Computed values

Calculations on atomic H adsorbed on Al/Ni-terminated NiAl(110) precovered with 3.0 Me-amd per nm² (1.64 nm² cell, Me-amd: N,N'-dimethylacetamidinate) with RPBE//rev-vdW-DF2 (remark: the same calculation in rev-vdW-DF2 missed its lab check on clean surfaces; the clean surface's cell may differ in width) yield an E_ads − E_ads(clean surface), positive if weaker of -0.06 eV. Calculations on CH2CHCH2 adsorbed on Al/Ir-terminated IrAl(110) precovered with 5.9 Al(CH3) per nm² (1.02 nm² cell) with r2SCAN+rVV10//rev-vdW-DF2 (remark: the same calculation in rev-vdW-DF2 missed its lab check on clean surfaces; it binds differently on the clean surface) yield an E_ads − E_ads(clean surface), positive if weaker of 2.33 eV. With r2SCAN+rVV10//rev-vdW-DF2, we obtain for SiH3Cl on CoSi(100) with mixed Co/Si termination and a Me-amd precoverage of 3.2 per nm² (1.56 nm² cell, Me-amd: N,N'-dimethylacetamidinate) (remark: the same calculation in rev-vdW-DF2 missed its lab check on clean surfaces; the surface itself rearranges; the layer rearranges into a higher form than its reference, and a lower one may exist; it may split as it lands; the layer has a lower arrangement that the search missed; the slab's lower magnetic state isn't used; the clean surface's cell may differ in width) an E_ads − E_ads(clean surface), positive if weaker of 1.06 eV. Calculations on H2O2/Ir(111) precovered with hfac at a density of 1.9 nm⁻² (1.61 nm² cell, hfac: hexafluoroacetylacetonate) with rev-vdW-DF2 (remark: this method missed its lab check on clean surfaces; an adsorbed state may be short-lived; the clean surface's cell may differ in width) yield an E_ads − E_ads(clean surface), positive if weaker of -0.22 eV. With RPBE//rev-vdW-DF2, we obtain for atomic Al adsorbed on Al-terminated RuAl(100) precovered with 14.9 Al per nm² (periodic surface cell of 1.61 square nanometres) (remark: the same calculation in rev-vdW-DF2 missed its lab check on clean surfaces; the layer is metastable; the clean surface's cell may differ in width) an E_ads − E_ads(clean surface), positive if weaker of -0.71 eV. Calculations on Ni(cyclo[CCHCHCHCH])(NO) adsorbed on Ni-terminated δ-Ni2Si(100) (axes b < a < c) precovered with 15.3 Si per nm² (periodic surface cell of 1.05 square nanometres) with r2SCAN+rVV10//rev-vdW-DF2 (remark: the same calculation in rev-vdW-DF2 missed its lab check on clean surfaces; the surface itself rearranges; an adsorbed state may be short-lived; an adsorbate's ring lies on the surface, and has nearly left its metal; it binds differently on the clean surface) yield an E_ads − E_ads(clean surface), positive if weaker of -0.67 eV. Calculations on CO2 on silicon-terminated tetragonal WSi2(112) with a pre-existing CO coverage of 9.6 per nm² (periodic surface cell of 1.24 square nanometres) with r2SCAN+rVV10//rev-vdW-DF2 (remark: the same calculation in rev-vdW-DF2 missed its lab check on clean surfaces; the surface itself rearranges; the layer rearranges into a lower form than its reference; an adsorbed state may be short-lived; the layer has a lower arrangement that the search missed; the search may have missed a lower arrangement of the layer; may include a further rebuilding of the surface; the layer is metastable; it binds differently on the clean surface) yield an E_ads − E_ads(clean surface), positive if weaker of 1.75 eV. Calculations on C2H5 adsorbed on Rh(111) precovered with 1.9 (EtCp) per nm² (1.57 nm² cell) with optB88-vdW//rev-vdW-DF2 (remark: the same calculation in rev-vdW-DF2 missed its lab check on clean surfaces; the clean surface's cell may differ in width) yield an E_ads − E_ads(clean surface), positive if weaker of 0.06 eV. Calculations on Ru(chd)(CO)3 adsorbed on Ru(10-15) precovered with 5.9 O per nm² (1.69 nm² cell, chd: 1,3-cyclohexadiene) with optB88-vdW//rev-vdW-DF2 (remark: the same calculation in rev-vdW-DF2 missed its lab check on clean surfaces; a ligand is bound by another atom than usual; the layer rearranges into a higher form than its reference, and a lower one may exist; an adsorbed state may be short-lived; it may split as it lands; the search may have missed a lower arrangement of the layer; it binds differently on the clean surface) yield an E_ads − E_ads(clean surface), positive if weaker of 1.71 eV. Calculations on atomic H adsorbed on Al-terminated θ-CuAl2(001) precovered with 1.1 iPr-amd per nm² (1.83 nm² cell, iPr-amd: N,N'-diisopropylacetamidinate) with optB88-vdW//rev-vdW-DF2 (remark: the same calculation in rev-vdW-DF2 missed its lab check on clean surfaces; the clean surface's cell may differ in width) yield an E_ads − E_ads(clean surface), positive if weaker of -0.11 eV. With RPBE//rev-vdW-DF2, we obtain for MoBr4 on Mo(110) with 10.7 preadsorbed CO per nm² (periodic surface cell of 1.12 square nanometres) (remark: the same calculation in rev-vdW-DF2 missed its lab check on clean surfaces; it may split as it lands; a ligand has nearly left the adsorbed molecule; an adsorbed state may be short-lived; it binds differently on the clean surface) an E_ads − E_ads(clean surface), positive if weaker of 4.81 eV. With RPBE//rev-vdW-DF2, we obtain for SiH3SiH2 adsorbate on Ni/Si-terminated NiSi(111) with a preadsorbed iPr-amd density of 1.3 nm⁻² (1.54 nm² cell, iPr-amd: N,N'-diisopropylacetamidinate) (remark: the same calculation in rev-vdW-DF2 missed its lab check on clean surfaces; the clean surface's cell may differ in width) an E_ads − E_ads(clean surface), positive if weaker of 0.62 eV.